{"compound": "orthorhombic ScFe2Si2(011) surface", "space_group": "#57", "method": "DFT (r2SCAN)", "work function Φ [eV]": 4.2}
{"compound": "Co2N", "space_group": "Pnnm", "system": "(101) surface", "method": "DFT (r2SCAN)", "work function Φ [eV]": 4.1}
{"compound": "Sc2Ni2Pb", "space_group": "Cmmm", "system": "(041) surface, no spin", "method": "DFT (r2SCAN)", "work function Φ [eV]": 3.9}
{"compound": "rhombohedral La6TaO12(31-42) surface", "space_group": "#148", "method": "DFT (r2SCAN)", "work function Φ [eV]": 5.1}
{"compound": "orthorhombic Tm2Ni3In5(010) surface", "space_group": "#36", "system": "spin-paired calculation", "method": "DFT (r2SCAN)", "work function Φ [eV]": 4.2}
{"compound": "CrB-type TaB(130) surface", "experimental value": "TaB (Cmcm): work function = 2.89 eV", "method": "DFT (r2SCAN)", "work function Φ [eV]": 4.7}
{"compound": "ErPtSi", "space_group": "Pnma", "system": "(210) surface", "method": "DFT (r2SCAN)", "work function Φ [eV]": 3.9}
{"compound": "rock-salt MnN", "space_group": "Fm-3m", "system": "(211) surface", "method": "DFT (r2SCAN)", "work function Φ [eV]": 4.7}
{"compound": "LiAg2F4", "space_group": "Fddd", "system": "(111) surface", "method": "DFT (r2SCAN)", "work function Φ [eV]": 6.2}
{"compound": "trigonal Sc3OsCu2(01-14) surface", "space_group": "#164", "method": "DFT (r2SCAN)", "work function Φ [eV]": 3.7}
{"compound": "hexagonal Pr5Sn3(10-12) surface", "space_group": "#193", "method": "DFT (r2SCAN)", "work function Φ [eV]": 3.4}
{"compound": "orthorhombic La2GdO3(150) surface", "space_group": "#71", "method": "DFT (r2SCAN)", "work function Φ [eV]": 2.7}
{"compound": "triclinic MnGa2(212) surface", "space_group": "#2", "method": "DFT (r2SCAN)", "work function Φ [eV]": 4.2}
{"compound": "orthorhombic MoCoAs(100) surface", "space_group": "#62", "method": "DFT (r2SCAN)", "work function Φ [eV]": 4.5}
{"compound": "MgZn2-type ScTc2(10-11) surface", "method": "DFT (r2SCAN)", "work function Φ [eV]": 3.4}
{"compound": "hexagonal Li3V2Sb4(10-10) surface", "space_group": "#194", "method": "DFT (r2SCAN)", "work function Φ [eV]": 3.3}
{"compound": "TaAu2", "space_group": "P6/mmm", "system": "(10-12) surface", "method": "DFT (r2SCAN)", "work function Φ [eV]": 4.6}
{"compound": "orthorhombic Co3Al2Ge2(114) surface", "space_group": "#71", "method": "DFT (r2SCAN)", "work function Φ [eV]": 4.7}
{"compound": "CuAsTe", "space_group": "Pnma", "system": "(312) surface", "method": "r2SCAN+rVV10", "work function Φ [eV]": 5.1}
{"compound": "orthorhombic PrPd2Si(211) surface", "space_group": "#62", "method": "DFT (r2SCAN)", "work function Φ [eV]": 3.7}
{"compound": "tetragonal Fe5GaAl4(110) surface", "space_group": "#123", "method": "DFT (r2SCAN)", "work function Φ [eV]": 4.5}
{"compound": "monoclinic Ta2Cr2C3(001) surface", "space_group": "#12", "method": "DFT (r2SCAN)", "work function Φ [eV]": 4.0}
{"compound": "C40 NbGe2(11-21) surface", "method": "DFT (r2SCAN)", "work function Φ [eV]": 4.3}
{"compound": "Ni2GeP", "space_group": "Pbcm", "system": "(021) surface, no spin", "method": "DFT (r2SCAN)", "work function Φ [eV]": 4.8}
{"compound": "rhombohedral V8Co(11-23) surface", "space_group": "#148", "method": "DFT (r2SCAN)", "work function Φ [eV]": 3.7}
{"compound": "hexagonal Ti2Al(11-24) surface", "space_group": "#194", "method": "DFT (r2SCAN)", "work function Φ [eV]": 3.9}
{"compound": "monoclinic Mg7In5(311) surface", "space_group": "#12", "method": "DFT (r2SCAN)", "work function Φ [eV]": 3.9}
{"compound": "tetragonal FeCoAl2(112) surface", "space_group": "#123", "method": "DFT (r2SCAN)", "work function Φ [eV]": 4.3}
{"compound": "tetragonal MnSn4(116) surface", "space_group": "#139", "method": "r2SCAN+rVV10", "work function Φ [eV]": 4.2}
{"compound": "orthorhombic ScNi4Si(131) surface", "space_group": "#65", "system": "spin-paired calculation", "method": "DFT (r2SCAN)", "work function Φ [eV]": 4.4}
{"compound": "tetragonal Y3ZnIn2(102) surface", "space_group": "#123", "method": "DFT-PBEsol", "work function Φ [eV]": 3.6}
{"compound": "rhombohedral Ag6MnF12(01-12) surface", "space_group": "#148", "method": "DFT (r2SCAN)", "work function Φ [eV]": 6.5}